compound & symmetry & case & theory & remark & result \\
\hline
AlTaNbMo3 & Cmm2 & - & revPBE & - & density of states within about 0.2 eV of the Fermi level 0.500 states/eV per atom \\
NiAl2 & P-3m1 & - & GGA-PBEsol & - & density of states within about 0.2 eV of the Fermi level 0.385 states/eV per atom; mean Fermi velocity 6.347 10⁵ m/s \\
SiSn & Pmma & +1.5% biaxial strain in the (001) plane & RPBE & doubtful & density of states within about 0.2 eV of the Fermi level 0.056 states/eV per atom \\
Ta2Nb2Si3Ge & Pm & biaxially strained by -0.75% in the (001) plane & DFT-LDA & - & density of states within about 0.2 eV of the Fermi level 0.388 states/eV per atom \\